First-principles data

CaAgCoF₆ (P2₁2₁2₁) / r2SCAN+U / heat of formation: -2.6 eV per atom